Ge(100) slab with HCl uptake of 6.3 molecules per square nanometre, built from the bare p(2×2) surface with buckled dimers, cell area 1.28 nm² by r²SCAN+rVV10 (remark: a rebuilt layer, which a real surface needn't reach) -> mean Bader charge before the modification (lifted surface Ge bonded to 2 Cl and 1 H of the added atoms) 0.10 e, mean Bader charge after the modification (lifted surface Ge bonded to 2 Cl and 1 H of the added atoms) 1.30 e, mean length of the intact back bonds to Ge before the modification (lifted surface Ge bonded to 2 Cl and 1 H of the added atoms) 2.532 Å, mean length of the intact back bonds to Ge after the modification (lifted surface Ge bonded to 2 Cl and 1 H of the added atoms) 2.464 Å